RbLi2BiBr5Cl (space group P1) / DFT-r2SCAN / average distance from Br to its 3 nearest neighbors 2.819 Å